Crystal  Symmetry  Case  Theory  Remark  Result
AgPd$_{3}$  Pm$\bar{3}$m  -1.5% biaxial strain parallel to (001)  r2SCAN  -  density 11.60 g/cm³; average nearest-neighbour interatomic distance 2.752 Å; min. Ag–1NN distance 2.752 Å; distance from Ag to its farthest first-shell neighbor 2.803 Å; ε$_{⊥}$ (normal to the (001) plane) 2.104 %
TaZr  P4/nmm  -  vdW-DF-cx  without LO-TO splitting  ω$_{max}$(Γ) 186 cm⁻¹
ZnCd$_{2}$MgS$_{4}$  P3m1  -  r2SCAN+rVV10  -  calculated energy gap 2.0 eV
KLuO2  R-3m  -  PBEsol  -  calculated energy gap 3.6 eV
Hg$_{2}$MgO$_{3}$  P3m1  -  r2SCAN  -  calculated energy gap 0.0 eV
In4B3Sb3As4  R3m  -  HSE06  -  calculated energy gap 0.0 eV
Al$_{3}$NiMo$_{2}$  R$\bar{3}$m  -  PBEsol  -  volume 14 Å3/atom
CsKLa2O4  P-6m2  -  HSE06  -  calculated energy gap 4.4 eV